First-principles data

When Ag2 As1 Ni2 O6 in C2/m is calculated with r2SCAN+U, the average net Bader charge per Ag atom is 0.70 e, the average net Bader charge per Ni atom is 1.36 e, the average net Bader charge per As atom is 2.79 e and the average net Bader charge per O atom is -1.15 e.
We ran DFT-r2SCAN on Co2 Cu1 La3 in P21/c and found that its average net Bader charge per La atom is 1.02 e, its average net Bader charge per Co atom is -1.09 e and its average net Bader charge per Cu atom is -0.86 e.